Calculated properties

amorphous InGaZnO4 (cooled at 270 K/ps), O atom (bonded to 2 In and 2 Zn at 1.95 to 2.50 Å), defect-free, quenched sample 8; r2SCAN (remark: such values missed their lab check; a learned potential made the glass); ¹⁷O QCC (C_Q) 2.16 MHz; EFG asymmetry parameter η 0.50
gaseous ZrF4(NHMe2), name: (dimethylamine)tetrafluorozirconium; PBE0-D3(BJ)//ωB97X-D3(BJ) (remark: not checked against measurements; the ion is at best metastable); first VDE of the corresponding monoanion 1.00 eV